Simulation summary

Crystal, Space group, Case, Method, Remark, Result, experimental value
fluorite-type PtIn₂, -, (110) slab, r2SCAN, -, E_vac − EF 4.4 eV, -
Ba₈Pd₁₁, "R-3m, No. 166", interstitial H, r2SCAN, -, H-induced change in net cell magnetic moment (one atom added) -0.58 μ_B, -
Ag₄Zn₃, "I4/mmm, No. 139", -, r2SCAN, -, calculated density 9.39 g cm⁻³; formation energy with respect to competing phases 19 meV atom⁻¹; cohesion energy 2.30 eV atom⁻¹; density of states at the Fermi energy 0.26 per eV per atom, -
LiPr₂Ni₂, "Cmmm, No. 65", (010) slab, RPBE, -, DFT (RPBE) adsorption energy for N* -0.72 eV, -
hexagonal GaTe, P63/mmc, (0001) surface, r2SCAN, -, E_vac − E_VBM 5.2 eV, GaTe (C2/m): ionisation energy 4.95 eV
LiMgFeCr₂NbO₈, "C2/m, No. 12", -, r2SCAN, -, formation enthalpy -2.4 eV atom⁻¹, -
ordered MgIn₂Se₀.₅S₃.₅, "Cm, No. 8", -, r2SCAN, -, shear modulus G 28 GPa; E-modulus 75 GPa, -
Si7O4N6, Cmc21, -, r2SCAN, -, formation enthalpy -1.8 eV atom⁻¹, -
K2PbSnBr2Cl4, P21/c, S on Cl's site, "the study of a defect (r²SCAN+rVV10, against HSE06's band edges, with one trapped carrier's self-interaction removed)", -, defect formation energy at mid-gap under the most favorable growth conditions -0.02 eV, -
Y₆AgAu₂Al₃O₁₅, "P-62m, No. 189", -, r2SCAN, -, computed energy gap 3.3 eV, -
B3 aluminum phosphide, -, (110) slab, "band alignment (HSE06, as a correction to r²SCAN+rVV10)", -, CBM energy above the H⁺/H₂ level at pH 7 (HSE06) 0.10 eV; depth of the valence band edge below the water oxidation level at pH 7 with the HSE06 hybrid functional 0.94 eV; lower of the HER and OER driving forces at pH 7 for the most stable facet (HSE06) 0.10 eV, -
Rb₂K₄Mg₃Si₃Te₆Se₆, "Cmm2, No. 35", -, r²SCAN+rVV10, -, formation enthalpy -1.0 eV atom⁻¹, -
Sc3Nb2N4S2, R-3m, -, r2SCAN, -, computed energy gap 0.0 eV, -
Hf2Pt2SnGe, P-4m2, (100) surface, r²SCAN+rVV10, may be polar, surface formation energy 2.3 J/m2, -
ordered Cs₀.₅Na₀.₅Ba₂Ta₃O₁₀, "P4mm, No. 99", -, r²SCAN+rVV10, -, formation enthalpy -3.2 eV atom⁻¹, -
Na₂MgAl₁₀O₁₆F₂, "P3m1, No. 156", -, "a learned potential, on a structure that the potential relaxed and DFT didn't", -, "volume after relaxation with a machine-learning interatomic potential instead of DFT 11.29 Å3/atom; formation energy from a machine-learning potential on its own relaxed structure without DFT relaxation -3.377 eV atom⁻¹; MLIP energy above competing phases (MLIP-relaxed structure, no DFT relaxation) 36 meV atom⁻¹", -
Rh2(TeO3)3, Pnma, -, r2SCAN, -, formation enthalpy -0.9 eV atom⁻¹, -
CsBeAlTe₃, "C2/c, No. 15", (001) slab, r²SCAN+rVV10, -, surface formation energy 0.2 J/m2, -
Li2Mo3Se4, R-3, -, r2SCAN, -, magnetic moment 0.0 Bohr magnetons per atom, -
PdPtHg₂, "P4/mmm, No. 123", -, r2SCAN, -, average volume per atom 18 Å3/atom, -
Co₁₇Ag₂₀GaGe₃, "P-3, No. 147", "(0001) slab, slab: large", r2SCAN, -, CH₃ adsorption energy (r2SCAN) 0.97 eV, -
Al₂GeO₅, "C2/c, No. 15", (11-2) slab, r2SCAN, -, surface formation energy 1.6 J/m2, -
Ca5Pt3, P63/mcm, (0001) surface, r2SCAN, -, surface formation energy 0.7 J/m2, -
CaLaAl, "P6₃/mmc, No. 194", -, r2SCAN, -, formation enthalpy -0.3 eV atom⁻¹, -
BaLa₂Rh, "R3m, No. 160", (0001) slab, r2SCAN, -, H₂O adsorption energy (r2SCAN) -0.65 eV; NH₃ adsorption energy (r2SCAN) -0.66 eV; H₂O adsorption energy minus NH₃ adsorption energy with the r2SCAN meta-GGA functional 0.00 eV, -
Zr₅Ir₃C, "P6₃/mcm, No. 193", -, r2SCAN, -, formation enthalpy -0.8 eV atom⁻¹, -
CaSc₈Pt₁₀, "I4/m, No. 87", -, r2SCAN, -, magnetic moment 0.0 Bohr magnetons per atom, -
Pd₃S₂, "R32, No. 155", (10-11) slab, RPBE, -, E_vac − EF 4.7 eV, -
Na₂AgAs, "Cmcm, No. 63", -, HSE06 with spin-orbit coupling, -, computed energy gap 1.2 eV, -
Y₂Pd₂O₇, "Fd-3m, No. 227", Ca dopant on an Y site, "the study of a defect (r²SCAN+rVV10, against HSE06's band edges, with one trapped carrier's self-interaction removed)", -, defect formation energy at mid-gap under the most favorable growth conditions 1.46 eV, -
Ca₇Mn₈AsTe₈O₄₈, "P1, No. 1", -, r²SCAN+U, -, computed energy gap 1.4 eV, -
ordered BeGe₀.₅Si₀.₅As₂, "I-4, No. 82", -, HSE06, -, average volume per atom 19 Å3/atom, -